Ge_In (next to 2 As and 2 P) in In3PAsSb [P-4m2, no. 115] (1 of 12 replaced) was studied in MACE-MPA-0 (machine-learned potential), where its substitution energy equals 0.97 eV.
Within LDA, Sb_Te in ordered CdS0.6Te0.4 [Cm, no. 8] (1 of 6 replaced) (remark: doubtful: it includes the strain energy of another functional's geometry) is found to have a substitution energy of 1.43 eV.
Ca_Sr (site 2 of 2) in Sr4Ba3O7 [Immm, no. 71] (1 of 8 replaced) was studied in PBEsol, where its substitution energy equals -0.03 eV.
Within r²SCAN, Ag_Cu in CuZrGe [P4/nmm, no. 129] (1 of 8 replaced) is found to have a substitution energy of 0.73 eV.
Pd_Rh in RhBaSbO6 [P312, no. 149] (1 of 6 replaced) was studied in PBEsol, where its substitution energy equals 0.99 eV.
Au_Hf (6-fold site) in Hf3Ge2 [P4/mbm, no. 127] (1 of 18 replaced) was studied in HSE06, where its substitution energy equals 2.60 eV.
Within HSE06, Pb_Ta in Fe9Ta2Sc [C2/m, no. 12] (1 of 6 replaced) (remark: doubtful) is found to have a substitution energy of 0.47 eV.
Within rVV10, Pb_Bi (next to 3 S and 3 Te) in Bi3Sb3S4Te5 [P1, no. 1] (1 of 6 replaced) is found to have a substitution energy of 0.09 eV.
Pb_Zr (6-fold site) in AlZr3C2 MAX phase (1 of 18 replaced) was studied in r2SCAN-L (remark: doubtful: it includes the strain energy of another functional's geometry), where its substitution energy equals 7.55 eV.
Sn substituting for Pb in CsPbInCl6 [P312] (1 in 6) was studied in HSE06 (remark: doubtful: it includes the strain energy of another functional's geometry), where its substitution energy equals 0.68 eV.
Si_C (site 1 of 2) in Mo2C [P-31m, no. 162] (1 of 9 replaced) was studied in r²SCAN, where its substitution energy equals 2.73 eV.
Within HSE06, Al_Si in Zn2AuLaSi [C2, no. 5] (1 of 5 replaced) (remark: doubtful: it includes the strain energy of another functional's geometry) is found to have a substitution energy of 0.33 eV.
Ge_S in CuAu-ordered InCuS2 [P-4m2, no. 115] (1 of 16 replaced) was studied in HSE06 (remark: doubtful: it includes the strain energy of another functional's geometry), where its substitution energy equals 2.94 eV.
Li_Cu (4-fold site) in Al4Cu3PdLa2 [C222, no. 21] (1 of 9 replaced) was studied in HSE06 (remark: doubtful: it includes the strain energy of another functional's geometry), where its substitution energy equals 0.37 eV.
Within PBEsol, Ni substituting for Fe in Ti2FeIr [Fm-3m] (1 in 8) is found to have a substitution energy of 0.17 eV.
Ti_Co in delafossite CoPdO2 (1 of 7 replaced) was studied in r²SCAN, where its substitution energy equals -4.51 eV.